SG4 gives tetragonal Hf2OsIn intermetallic [P4/mmm] a minimum optical phonon frequency ω_min at the Γ point (imaginary modes negative) of 69.89 1/cm.
PBEsol gives tetragonal Ti2Au2AlTl intermetallic [P-4m2] a minimum optical phonon frequency ω_min at the Γ point (imaginary modes negative) of 77.42 1/cm.
PBEsol predicts that orthorhombic Sc2Te2Se [Immm] has a minimum optical phonon frequency ω_min at the Γ point (imaginary modes negative) of 65.36 1/cm.
BEEF-vdW predicts that cubic HfMnCoSn intermetallic [F-43m] has a minimum optical phonon frequency ω_min at the Γ point (imaginary modes negative) of 164.6 1/cm.
r2SCAN+D3(BJ) gives rhombohedral CS14 [R-3m] (under an applied pressure of 4.5 GPa) a minimum optical phonon frequency ω_min at the Γ point (imaginary modes negative) of 37.17 1/cm.
HSE06 predicts that Ga5Sn3 [P4/mmm] (remark: doubtful: it relaxed to a cell whose proportions differ from the given one's by over 8%) has a minimum optical phonon frequency ω_min at the Γ point (imaginary modes negative) of 20.50 1/cm.
r2SCAN predicts that cubic Ti3Cu intermetallic [Pm-3m] has a minimum optical phonon frequency ω_min at the Γ point (imaginary modes negative) of 153.8 1/cm.
BEEF-vdW predicts that tetragonal TiNi2In intermetallic [P4/mmm] has a minimum optical phonon frequency ω_min at the Γ point (imaginary modes negative) of 101.7 1/cm.
PET-OMat-S (machine-learned potential) predicts that orthorhombic AlAg3Cu4 intermetallic [Pmm2] has a minimum optical phonon frequency ω_min at the Γ point (imaginary modes negative) of 73.14 1/cm.
PBEsol predicts that orthorhombic UPt intermetallic [Cmcm] (biaxially strained by +3.6% in the (001) plane) (remark: doubtful: a label or description may not fit the structure that was computed) has a minimum optical phonon frequency ω_min at the Γ point (imaginary modes negative) of 57.24 1/cm.
PET-MAD-S 1.6 (machine-learned potential) predicts that trigonal HfZr3Ti3Sn intermetallic [P3m1] has a minimum optical phonon frequency ω_min at the Γ point (imaginary modes negative) of 43.12 1/cm.
SevenNet-l3i5 (machine-learned potential) gives trigonal PtCu5Al4 intermetallic [P3m1] a minimum optical phonon frequency ω_min at the Γ point (imaginary modes negative) of 34.95 1/cm.
HISS gives Al2TaN3O [Immm] a minimum optical phonon frequency ω_min at the Γ point (imaginary modes negative) of -517.5 1/cm.
rVV10 predicts that C2Cl4N3Sb [Cmcm] has a minimum optical phonon frequency ω_min at the Γ point (imaginary modes negative) of -79.88 1/cm.
PET-OMat-S (machine-learned potential) gives monoclinic zirconium titanium tungsten nitride (Zr2TiWN4) [C2/m] a minimum optical phonon frequency ω_min at the Γ point (imaginary modes negative) of -82.21 1/cm.
PET-OMat-S (machine-learned potential) predicts that Na3GaI4 [I4/mmm] has a minimum optical phonon frequency ω_min at the Γ point (imaginary modes negative) of 33.75 1/cm.